Simulation summary

We ran LDA+U on BCrF₆In (No. 1) (spiral magnetic structure, 120° turn angle) and found that its calculated band gap is 2.18 eV.